crystal  space group  method  remark  net moment [μB per atom]
MnBr$_4$  C2/c  r²SCAN+U+rVV10  -  0.60
In$_6$TeO$_{12}$  R$\bar{3}$  HSE06  -  0.00
trirutile zinc tantalate  -  HSE06  -  0.00
Gd3CuO6  P-1  r²SCAN+U  -  0.00
Zn$_2$Ge$_2$SbAs$_3$  C2  HSE06  -  0.00
CaGa2Sb2O7  R32  r2SCAN  -  0.00
Pa$_3$Au$_4$Zn$_2$  C2/m  r²SCAN+rVV10  -  0.00
Lu$_2$Ni$_{12}$As$_7$  P$\bar{6}$  r2SCAN  -  0.00
La$_5$IrSe$_4$  I4/mmm  r²SCAN+rVV10  -  0.00
Bi$_4$Te$_5$S  R$\bar{3}$m  r²SCAN+rVV10  -  0.00
monoclinic Sr2RhHfO6  No. 12  r2SCAN  -  0.10
Bi$_2$Ge$_3$O$_9$  P6$_3$/m  r2SCAN  -  0.00
Sc3Zr2In3  Immm  r2SCAN  the magnetic order is undecided  0.00
CuWO3F2  P21/m  r²SCAN+U  -  0.00
TiVGaN  P-3m1  r2SCAN  -  0.00
Hg$_2$CdTe$_3$  Imm2  r²SCAN+rVV10  -  0.00
La2Ru3Ge5  Ibam  r2SCAN  -  0.00
Cu$_2$MgGeSe$_4$  I$\bar{4}$  r2SCAN  -  0.00
Sr$_3$In$_2$P$_4$  C2/c  r2SCAN  -  0.00
ZrAl2Ge  I4/mmm  r²SCAN+rVV10  -  0.00
Sr$_4$Al$_6$O$_{12}$Se  I$\bar{4}$3m  r2SCAN  -  0.00
MnV$_4$O$_{12}$  C2  r²SCAN+U  -  0.00
Zn2SiO4  R-3  r2SCAN  -  0.00
Zn$_2$SeS  P3m1  r²SCAN+rVV10  -  0.00
hafnium(IV) silicate  Cmmm  r2SCAN  -  0.00
Ba$_4$OF$_6$  P4$_2$/nmc  r2SCAN  -  0.00
NaGdSe$_2$  R$\bar{3}$m  r2SCAN  -  0.00
Ni2ZnAl  Fm-3m  r2SCAN  -  0.00
HfZr$_4$N$_4$  C2/m  r2SCAN  -  0.00
AlB2-type titanium diboride  -  r2SCAN  -  0.00
GdBiTe$_3$  R3m  r²SCAN+rVV10  -  0.00
Sc$_3$ZnC  Pm$\bar{3}$m  r2SCAN  -  0.18